Calculated properties

## La2LuAl3O9 (space group Cmmm), at 6 GPa
DFT (PBE) results
calculated band gap E_g: 3.36 eV

## Hf4CrN5 (space group I4/m, no. 87)
MACE-MPA-0 (machine-learned potential) results
modulus of rigidity (Hill average): 106.5 GPa
isotropic Young's modulus in the Voigt–Reuss–Hill (VRH) scheme: 277.4 GPa
elastic stiffness coefficient c11: 383.6 GPa
elastic stiffness coefficient c12: 167.0 GPa
elastic stiffness coefficient c13: 144.2 GPa
elastic stiffness coefficient c33: 419.9 GPa

## ZnSiN2 (space group P3m1, no. 156)
DFT (PBEsol) results
mean atomic volume: 10.5 Å^3/atom

## TiHf3C3N (space group R3m, no. 160)
DFT-LDA results
mean density of states in a window of roughly ±0.2 eV centred on E_F: 0.194 states/eV per atom